Simulation summary

[optB86b-vdW] Hf4Si2CN [#164]: N(E) within ~0.2 eV of EF = 0.342 states/eV per atom
[r2SCAN] Sr6AsP2At3 [#12], C2/m site ordering, fraction of unlike pairs = 33%: energy measured from that of the C2/m ordering with an unlike-pair fraction of 67% = 0.333 meV per atom